{"formula": "GeSb4Se4", "sg": "P-3m1, trigonal", "xc": "r²SCAN", "crystallographic density Dx [g/cm^3]": 5.62, "energy relative to competing phases [meV per atom]": 46, "atomisation energy per atom [eV/atom]": 2.86, "density of states at the Fermi level [per eV per atom]": 0.01}
{"formula": "GaAg16B15Se32", "sg": "I-4, tetragonal", "xc": "r2SCANh", "crystallographic density Dx [g/cm^3]": 6.02, "energy relative to competing phases [meV per atom]": 48}
{"formula": "BiErCl6", "sg": "C2, monoclinic", "xc": "r2SCAN+rVV10", "crystallographic density Dx [g/cm^3]": 4.08, "energy relative to competing phases [meV per atom]": 18}
{"formula": "nickelous sulfate", "sg": "Cmcm, orthorhombic", "observed": "density = 4.01 g/cm³ (orthorhombic, 298 K)", "xc": "r²SCAN", "crystallographic density Dx [g/cm^3]": 4.03, "energy relative to competing phases [meV per atom]": -97, "atomisation energy per atom [eV/atom]": 4.57}
{"formula": "Bi2AuCs5", "sg": "R-3m, rhombohedral", "xc": "r²SCAN", "crystallographic density Dx [g/cm^3]": 5.54, "energy relative to competing phases [meV per atom]": -22, "atomisation energy per atom [eV/atom]": 1.97}
{"formula": "cubic sodium tetraselenoantimonate", "sg": "I-43m, cubic", "xc": "r2SCAN+rVV10", "crystallographic density Dx [g/cm^3]": 4.11, "energy relative to competing phases [meV per atom]": -3, "atomisation energy per atom [eV/atom]": 3.00}
{"formula": "TiGaSi", "sg": "Cmcm", "xc": "DFT-LDA", "crystallographic density Dx [g/cm^3]": 5.64, "energy relative to competing phases [meV per atom]": 23, "density of states at the Fermi level [per eV per atom]": 0.52}
{"formula": "ZnMg2SeS2", "sg": "Cmc21, orthorhombic", "xc": "r2SCAN+rVV10", "crystallographic density Dx [g/cm^3]": 3.16, "energy relative to competing phases [meV per atom]": 55, "atomisation energy per atom [eV/atom]": 3.72}
{"formula": "double perovskite BiLaSr2O6", "xc": "r²SCAN", "crystallographic density Dx [g/cm^3]": 6.47, "energy relative to competing phases [meV per atom]": -16, "atomisation energy per atom [eV/atom]": 5.28}
{"formula": "TiGdSbO6", "sg": "P312, trigonal", "xc": "r²SCAN", "crystallographic density Dx [g/cm^3]": 6.10, "energy relative to competing phases [meV per atom]": 15, "atomisation energy per atom [eV/atom]": 5.95}
{"formula": "Ta16Ni7CuO48", "sg": "P-1, triclinic", "xc": "HSE", "crystallographic density Dx [g/cm^3]": 8.43, "energy relative to competing phases [meV per atom]": 3}
{"formula": "Ag4Sn", "sg": "P21/m", "observed": "Ag4Sn (Mg type (hP2), P63/mmc): density = 10 g/cm³", "xc": "r2SCAN+rVV10", "crystallographic density Dx [g/cm^3]": 10.09, "energy relative to competing phases [meV per atom]": 1, "atomisation energy per atom [eV/atom]": 3.23, "density of states at the Fermi level [per eV per atom]": 0.25}
{"formula": "CsSbTeO6", "sg": "Imma, orthorhombic", "xc": "r²SCAN", "crystallographic density Dx [g/cm^3]": 5.93, "energy relative to competing phases [meV per atom]": -85, "atomisation energy per atom [eV/atom]": 4.03}
{"formula": "SnAg4Se5", "sg": "P21/c, monoclinic", "xc": "r2SCAN+rVV10", "crystallographic density Dx [g/cm^3]": 7.11, "energy relative to competing phases [meV per atom]": 36, "atomisation energy per atom [eV/atom]": 3.14, "density of states at the Fermi level [per eV per atom]": 0.48}
{"formula": "Sn8ZrPb7Te16", "sg": "C2/m, monoclinic", "xc": "r2SCAN+rVV10", "crystallographic density Dx [g/cm^3]": 7.23, "energy relative to competing phases [meV per atom]": 63, "atomisation energy per atom [eV/atom]": 3.36, "density of states at the Fermi level [per eV per atom]": 0.33}
{"formula": "Mn3Mg8O11", "sg": "R-3m, rhombohedral", "xc": "r2SCAN+U", "crystallographic density Dx [g/cm^3]": 4.14, "energy relative to competing phases [meV per atom]": 14}
{"formula": "Ga2La5", "sg": "C2/c, monoclinic", "case": "spin polarization neglected", "xc": "r²SCAN", "crystallographic density Dx [g/cm^3]": 6.35, "atomisation energy per atom [eV/atom]": 4.00, "density of states at the Fermi level [per eV per atom]": 1.087}
{"formula": "Pt5Ba", "sg": "P6/mmm, hexagonal", "observed": "density = 16.21 g/cm³ (CaCu5 type, X-ray density, X-ray powder diffraction)", "xc": "HSE", "crystallographic density Dx [g/cm^3]": 16.03, "energy relative to competing phases [meV per atom]": -71}
{"formula": "Tm2SnTe", "sg": "I41/amd", "xc": "HSE", "crystallographic density Dx [g/cm^3]": 8.48, "energy relative to competing phases [meV per atom]": 2}
{"formula": "MgInGaS4", "sg": "P4122", "xc": "r²SCAN", "crystallographic density Dx [g/cm^3]": 3.89, "energy relative to competing phases [meV per atom]": 36, "atomisation energy per atom [eV/atom]": 3.71}
{"formula": "NbFeSe3", "sg": "P21/m, monoclinic", "xc": "r2SCAN+rVV10", "crystallographic density Dx [g/cm^3]": 5.83, "energy relative to competing phases [meV per atom]": 34, "atomisation energy per atom [eV/atom]": 4.67, "density of states at the Fermi level [per eV per atom]": 0.11}
{"formula": "AlCa16Ge15O48", "sg": "P-1, triclinic", "xc": "r2SCANh", "crystallographic density Dx [g/cm^3]": 5.11, "energy relative to competing phases [meV per atom]": 84}
{"formula": "AuCd5", "sg": "P-62m", "case": "no spin", "xc": "r²SCAN", "crystallographic density Dx [g/cm^3]": 10.43, "atomisation energy per atom [eV/atom]": 1.55, "density of states at the Fermi level [per eV per atom]": 0.198}
{"formula": "WSn4Hg3Ag8Se16", "sg": "P1, triclinic", "xc": "r2SCAN+rVV10", "crystallographic density Dx [g/cm^3]": 6.45, "energy relative to competing phases [meV per atom]": 113, "atomisation energy per atom [eV/atom]": 3.11}